Computed values

At the MACE-MPA-0 (machine-learned potential) level, C substituting for O in OPdTi2Zr (I4/mcm, #140) (site fraction 1/6) shows a ΔE_sub of 3.80 eV. At the hybrid DFT (HSE06) level, Ca substituting for La (9-fold site) in Ge3La2Pt2 (P2_1/m, #11) (site fraction 1/8) shows a ΔE_sub of 1.15 eV. At the r²SCAN+SOC level, Bi substituting for Pt in PtSbTe (P2_13, #198) (site fraction 1/8) (remark: doubtful: it includes the strain energy of another functional's geometry) shows a ΔE_sub of 2.22 eV. At the DFT (r2SCAN) level, Sn substituting for P (site 2 of 2) in In3PSb2 (P3m1, #156) (site fraction 1/6) shows a ΔE_sub of 0.84 eV.